Calculated properties

wurtzite aluminum phosphide (No. 186), (10-10) surface, 6.6 Å film
functional: HSE06@PBE
calculated minimum vertical band gap: 2.974 eV
experimental value: bulk AlP (zincblende, F-43m): smallest direct gap 3.63 eV (at zone centre, extrapolated to 0 K)

cubic Si₅C₃ (No. 215)
functional: PBE
maximum phonon frequency at Γ (simulation cell): 635.2 cm⁻¹
ΔH_mix from the Fd-3m end members Si and C: 156.5 meV atom⁻¹

NaNCO (R3m), (11-20) surface, 6.9 Å film
functional: r2SCAN
surface energy σ: 0.26 J/m²

moncheite (platinum ditelluride), (10-10) surface, 10.5 Å film
functional: PBE+D3(BJ)-ATM
average DOS within approximately ±0.2 eV of the Fermi level: 0.304 states/eV per atom

monoclinic hafnium oxide, (001) surface, 5.3 Å film
functional: HSE06@PBE
ionization potential: 8.31 eV

Ir (Cmcm)
functional: PBE
average DOS within approximately ±0.4 eV of the Fermi level: 1.167 states/eV per atom

monoclinic Mg₂Hf₂ZrTiO₁₀ (No. 8)
functional: PBEsol
mixing energy relative to MgHfTiO₅ and MgHfZrO₅ in the Amm2 structure: 3.221 meV atom⁻¹

SnGe3 (Pmn21), neutral Sn interstitial, 32-atom cell, Sn-rich
functional: r2SCAN+D3(BJ)-ATM
formation energy: 2.85 eV

trigonal Sr₂CaF₆ (No. 164), neutral Ca vacancy defect (v_Ca), 36-atom cell, from the pure elements
functional: PBE
remark: doubtful: it includes the strain energy of another functional's geometry
formation energy: 13.72 eV

In2Al8P5Sb5 (Cm)
functional: r2SCAN
average distance d_avg from Sb to the 4 nearest atoms: 2.667 Å

monoclinic sodium manganese dioxide (No. 13), neutral O self-interstitial (Oᵢ), 32-atom cell
functional: vdW-DF2
calculated widest DOS gap near the Fermi level EF: 1.443 eV
calculated energy separation between the highest filled and lowest empty states: 1.443 eV

rhodium, substitutional Cd dopant (Cd_Rh), 1 in 27
functional: PBEsol
lattice parameter along the a axis: 3.799 Å
⟨d⟩ from the doped site to its 12 NNs: 2.724 Å
change in average atomic volume: 1.302 %

orthorhombic GaTeCl (No. 58), 2D sheet, 1 layer
functional: PBE+D3(BJ)
ionization potential: 6.50 eV

monoclinic Pd₄Ni₂SnGe₂ (No. 6)
functional: MACE-MPA-0 (machine-learned potential)
B0: 143 GPa

Mo₃SeS₅, 2D sheet
functional: HSE06
remark: doubtful
ionization potential: 6.05 eV

hexagonal Si₂CGe (No. 186), neutral Si vacancy defect (v_Si) (4-fold site), 32-atom cell, from the pure elements
functional: r2SCAN
remark: doubtful: it includes the strain energy of another functional's geometry
formation energy: -0.05 eV